Calculated properties

* Li₄Cr₂Ti₃V₃O₁₆ (space group Cm, no. 8): r²SCAN+U formation energy -2.71 eV/atom
* MgTaIr2 (space group I4/mmm): r2SCAN net magnetic moment 0.00 μB/atom